DFT results

AlMeCl2 adsorbed on bare RuAl(110), molecular adsorbate, areal density 1.00 nm⁻² by r²SCAN+rVV10 (remark: at best metastable, as a reacted form is lower in r2SCAN+rVV10) -> sum of the net atomic Bader charges over the adsorbate -0.07 e, adsorption-induced work function change 0.13 eV
single Ir adatom at an A-type step on Ir(111) with Ni in every other edge site by RPBE (remark: the same calculation in r2SCAN+rVV10 missed its lab check on barriers; the adatom is metastable, as it's lower once it enters or rearranges the surface; the added element's arrangement is assumed) -> E_a for hopping on the upper terrace 0.516 eV, edge-diffusion activation barrier at the lower step edge (hop mechanism) 1.277 eV, step-descent barrier by hopping, from the upper step edge 0.768 eV, additional step-edge barrier for hopping down, taken as descent saddle energy minus terrace saddle energy 0.186 eV, E_a for step descent by exchange (initial state at the upper step edge) 0.239 eV, saddle-point energy for step descent by exchange relative to the terrace-diffusion saddle point -0.343 eV
amorphous HfO2 with 6.7 OH per nm², reaction TiCl4 → TiCl3* + Cl*, 1.19 nm² cell by rev-vdW-DF2//r²SCAN+rVV10 (remark: not checked against measurements; one patch of a glass that a learned potential made; other bonds change too) -> reaction energy to the adsorbed products, relative to the separated reactants -1.33 eV
otherwise hydrogen-terminated Si(001) 2x1 surface, reaction Cl* + H* → HCl(g) (recombinative desorption) at neighbouring atoms of two dimers in one row (Si-Cl and C-H), surface supercell of 2.36 nm² by RPBE//r²SCAN+rVV10 (remark: r2SCAN+rVV10 missed its lab check on barriers; a higher saddle may lie on the way; a lower path may exist; other bonds change too; the saddle may be that of another motion; the surface rearranged as it relaxed) -> activation energy 3.29 eV, reverse barrier from the adsorbed products 0.07 eV, max(E_j − E_i) over all states i and later states j of the reaction path, including the desorbed state 3.29 eV